CCSD(T)//ωB97X-D3(BJ) run on gas-phase formation of TaCl₄I and SiH₂ClI from TaCl₅ and SiH₂I₂ via ligand exchange (remark: not checked against measurements; its basis overbinds saddles with such heavy atoms, so the barrier is probably too low) finished: enthalpy of activation at 298 K (singlet pathway, from separated reactants) = 60.6 kJ/mol
scalar-relativistic Hartree-Fock run on pair of neutral Co and Y atoms in vacuum, lowest-energy state found, with respect to the isolated atoms (remark: not checked against measurements) finished: potential energy of interaction with the atoms 2 Å apart = 3.234 eV
a collision-limit estimate on CCSD(T)//PBE0-D3(BJ) with Lindemann falloff run on gas-phase reaction SiBrCl3 → SiBrCl2 + Cl (remark: not checked against measurements) finished: common logarithm of an upper bound to k in s⁻¹ at 300 °C, N₂ bath gas at 100 Pa = -23.8
r2SCAN+rVV10 run on H-terminated Si(100)-(2×1), one H per dimer atom, etch step (*Ge)(*Si)(*SiH)SiH + H2O2(g) → (*Si)(*SiH)SiH(OH) + *Ge(OH) (H2O2 breaking the Si-Ge back bond; Ge in place of one of the site's Si neighbours), surface unit cell of 1.18 nm² finished: zero-point vibrational energy correction to the adsorption energy before reaction = 0.04 eV, difference in zero-point vibrational energy between the product and the separated reactants = 0.06 eV